Simulation summary

compound & system & method & remark & result \\
\hline
reaction Cu(hfac)(vtms)* → Cu(CF3C(O)CC(CF3)O)(vtms)* + H* on Al-terminated θ-CuAl2(001) precovered with 15.9 Al per nm² & 1.83 nm² cell, hfac: hexafluoroacetylacetonate, vtms: vinyltrimethylsilane, SiC5H12 & RPBE//rev-vdW-DF2 & the barrier may be far too high, as the path may not begin at the reactant's lowest pose; the clean surface was searched harder than the layer & coverage-induced shift of the transition-state energy from its clean-surface value, both relative to the gas phase 0.37 eV \\
Mg-Sn co-doped h-BN-like AlN (25% Mg, 25% Sn of cation sites), constrained to be planar & zero stress, one Al24Mg12Sn12N48 special quasirandom structure (SQS) & LDA & not checked against measurements & lattice parameter a 3.442 Å; c-axis lattice constant 4.357 Å \\